rhombohedral Al₆Ni(112̄0) surface (R3̄m, #166), 5.6 Å film
functional: DFT (PBEsol)
N(E) within ~0.2 eV of E_F: 0.408 states/eV per atom

orthorhombic NiB (Cmcm, #63)
functional: DFT (PBE)
N(E) within ~0.2 eV of E_F: 0.284 states/eV per atom
mean carrier speed at the Fermi energy: 4.769 10⁵ m/s